Simulation summary

formula	system	theory	remark	shortest edge of the pseudocubic cell [Å]	middle edge of the pseudocubic cell [Å]	longest edge of the pseudocubic cell [Å]
antipolar orthorhombic (Pbca) HfO2 with Sn on 3.12% of the cation sites	stress-free, one quasi-random Hf31SnO64 cell	r²SCAN+rVV10	not checked against measurements	4.991	5.048	5.218
Ti-substituted Pbca ZrO2 (antipolar orthorhombic), Ti/(all cations) = 6.25%	relaxed lattice parameters and positions (zero stress), one Zr30Ti2O64 SQS, no configurational averaging	DFT (PBEsol)	not checked against measurements	5.001	5.055	5.231